{"formula": "TaNb2C3(001)", "sg": "Immm", "case": "4.8 Å thick", "xc": "DFT (PBE)", "mean distance to the nearest neighbour [Å]": 2.181, "distance between the film's outermost nuclei [Å]": 3.155, "shortest distance between two atoms [Å]": 2.125}
{"formula": "Si5C7", "sg": "P1", "xc": "GFN1-xTB (tight binding)", "shear modulus (Hill average) [GPa]": 117.7, "Young's modulus (Hill average) [GPa]": 294.4, "highest zone-centre vibration of the computed cell [cm⁻¹]": 1016, "energy of mixing from Si and C in the P43212 structure [meV/atom]": 256.6, "Poisson's ratio (Hill average)": 0.251, "longitudinal speed of sound in a polycrystal [km/s]": 10.63}
{"formula": "NbMo3As4", "sg": "Pm", "case": "phosphorus-on-arsenic substitution (site 1 of 4), -1% biaxial strain in the (001) plane (indexed on the ordered cell), 1 in 16", "xc": "DFT (PBEsol)", "lattice constant a [Å]": 5.927, "lattice constant b [Å]": 3.344, "lattice constant c [Å]": 6.470, "mean distance from the doped site to its 8 nearest neighbours [Å]": 2.623, "change in volume per atom [%]": -0.358}
{"formula": "Al2CTe", "sg": "R3m", "xc": "HSEsol", "calculated smallest direct gap [eV]": 1.072}
{"formula": "Sc3In2N5", "sg": "C2/m", "case": "(100) surface, 9.2 Å film", "xc": "DFT (PBEsol)", "work function [eV]": 5.2}
{"formula": "PtZnGa2Al2", "sg": "R3m", "case": "neutral platinum on the gallium site (4-fold site), 24-atom supercell", "xc": "DFT (PBEsol)", "density of states within about 0.4 eV of the Fermi level [states/eV per atom]": 0.357}
{"formula": "MnSi2(101)", "sg": "I4/mcm", "case": "7.2 Å thick", "xc": "DFT (r2SCAN)", "remark": "doubtful: it includes the strain energy of another functional's geometry", "surface energy [J/m2]": 1.7}
{"formula": "D022 ZrAl3(100)", "case": "5.9 Å thick", "xc": "EAM (force field)", "surface energy [J/m2]": 1.0}
{"formula": "ZrO2", "case": "(001)-cut slab, ~8 Å thick", "xc": "DFT (PBE)", "ionization energy [eV]": 7.1}
{"formula": "W2MoGeSi5", "sg": "Cm", "case": "neutral silicon-site vacancy (next to 1 Mo, 5 Si and 4 W), 27-atom simulation cell, with respect to the elemental phases", "xc": "DFT (PBEsol)", "formation energy [eV]": 3.1}
{"formula": "Zr2IrAuSn2", "sg": "R3m", "case": "(11-20) surface, 6.8 Å film", "xc": "DFT (PBEsol)", "mean distance to the nearest neighbour [Å]": 2.685, "distance between the film's outermost nuclei [Å]": 4.939, "shortest distance between two atoms [Å]": 2.579}
{"formula": "Ta3NbO10", "sg": "Pm", "xc": "r2SCAN+D3(BJ)", "remark": "doubtful: it includes the strain energy of another functional's geometry", "formation energy [eV/atom]": -3.0}
{"formula": "AlIn2GaTeSe3", "sg": "Cm", "xc": "PBE+D3(BJ)", "bulk modulus [GPa]": 27}
{"formula": "Co3NiGeSi3", "sg": "R3", "case": "neutral nickel-site vacancy, 32-atom simulation cell, with respect to the elemental phases", "xc": "DFT (PBEsol)", "formation energy [eV]": 1.3}
{"formula": "1T-HfSe2", "sg": "P-3m1", "xc": "PBE+D3(BJ)", "volume [Å³/atom]": 24}
{"formula": "CoNiSi2", "case": "(010) film, about 12 Å thick (on the ordered crystal's own axes), with Ru for the outermost Co", "xc": "DFT (PBEsol)", "mean distance to the nearest neighbour [Å]": 2.260, "height between the outermost atoms [Å]": 10.87, "distance from a replaced site to the nearest atom of the rest of the film [Å]": 2.251}